First-principles data

DD-RSH-CAM predicts that Pt on Ta's site in Ta3N5 in Cmcm (on the 8f site with 6 N neighbours at a mean 2.09 Å) has a shortest Pt–N separation, defect charge +3 of 2.04 Å, a Pt dopant offset from the lattice site at q = +3 of 0.13 Å, a shortest Pt–N separation, defect charge -1 of 2.06 Å, a Pt dopant offset from the lattice site at q = -1 of 0.11 Å, a shortest Pt–N separation, defect charge -3 of 2.01 Å and a Pt dopant offset from the lattice site at q = -3 of 0.75 Å.